Calculated properties

| compound | symmetry | system | theory | remark | ⁹¹Zr anisotropic hyperfine coupling constant b (A∥ = a + 2b) [MHz] |
|---|---|---|---|---|---|
| HfZrO4 | Pc | Mg on Hf's site next to Ta on Hf's site, polar orthorhombic phase, Hf and Zr in alternate (001) planes, charge -2, spin 1/2, about C1 symmetry, nucleus: Zr with 7 O at 2.04 to 2.27 Å, 3.41 Å from the atom with the most spin | PBEsol on HSE06 geometries | hardly checked against measurements for such a metal; the isotropic part lacks core polarization | -0.84 |
| monoclinic ZrO<sub>2</sub> | P2<sub>1</sub>/c | Co<sub>Zr</sub> defect, charge +1, spin 2, about C1 symmetry, nucleus: Zr with 7 O at 2.04 to 2.28 Å, 3.15 Å from the atom with the most spin | PBEsol on HSE06 geometries | hardly checked against measurements for such a metal; a lower, rearranged state exists; the ground state is unsure; another electronic state than HSE06's; the isotropic part lacks core polarization | -0.87 |